InTe(101) [I4/mcm] (5.4 Å thick) was studied in PBEsol, where its specific surface energy equals 0.22 J/m².